Simulation summary

MnI2, sheet, +2% uniaxial strain along a shortest lattice vector, other dimensions held
functional: PBEsol
remark: doubtful
conduction-band effective mass: 1.00 m0

W2Ni3Si (P63/mmc), -1.5% uniaxial strain along [0001]
functional: PBE
average Poisson strain: 0.415 %

ReTiMo2Te8 (Pmm2, no. 25)
functional: r²SCAN
total magnetic moment per atom: 0.1 μB/atom

CoC2N2S2, 2D sheet, biaxial strain ε_∥ = +3%
functional: LDA
electron work function: 4.8 eV

InScN2 (P4/mmm, no. 123), using the YScN2 cell parameters
functional: LDA
remark: without LO-TO splitting
highest optical phonon frequency at Γ: 487 1/cm

C (Fd-3m), -1.5% uniaxial strain along [110], other dimensions held
functional: LDA
calculated minimum direct energy gap: 5.295 eV
measured: unstrained C (diamond, Fd-3m): smallest direct gap = 7.3 eV (298 K)

MgZnSe2 (Cm, no. 8), (100)-plane biaxial strain: -1.6%
functional: r²SCAN
first-shell Zn bond distance (max.): 2.471 Å
relative change in the (100) interplanar spacing: 1.530 %

Bi2Te2S, 2D sheet, uniaxial strain ε_xx = +3.6%, x ∥ shortest lattice vector
functional: PBE
⟨d_NN⟩: 3.032 Å
z_max − z_min of the atomic positions: 6.986 Å
distance from bismuth to the closest atom in its first coordination shell: 3.020 Å
first-shell Bi bond distance (max.): 3.069 Å
lateral strain ε_lat (in-plane): -0.858 %

Sn4S3Se (R-3m, no. 166), under an applied pressure of 1.5 GPa
functional: PBE
mean atomic volume: 25 Å3/atom

ZrSi3Ge4 (P3m1, no. 156)
functional: PET-OMAD-S (machine-learned potential)
E_form: 0.2 eV per atom

ScZnSi (P-6m2, no. 187)
functional: PBEsol
E_form: -0.6 eV per atom

HfTi2Si2 (I4/mmm)
functional: PBE
unit-cell parameter a: 3.793 Å
cell length c: 11.51 Å
mass density: 6.630 g/cc
⟨d_NN⟩: 2.527 Å
distance from titanium to the closest atom in its first coordination shell: 2.567 Å
first-shell Ti bond distance (max.): 2.682 Å

WMo2C3 (P-6m2)
functional: LDA
DOS within ~0.4 eV of E_F: 0.206 states/eV per atom

Ru4GeSi3 (R3, no. 146), (0001)-plane biaxial strain: +0.5%
functional: PBEsol
calculated energy gap: 0.2 eV

TeMoO6 (I4/m, no. 87)
functional: r²SCAN
mean atomic volume: 13 Å3/atom

3R-MoSSe
functional: GFN1-xTB (tight binding)
remark: doubtful: it relaxed to a cell whose proportions differ from the given one's by over 8%
mean atomic volume: 19 Å3/atom